Calculated properties

At the r2SCAN+rVV10 level, SiOF2 [Pbcm] (remark: elastically unstable) shows an elastic constant (C44) of 22.9 GPa, an elastic constant (C55) of 11.4 GPa and an elastic constant (C66) of -14.0 GPa.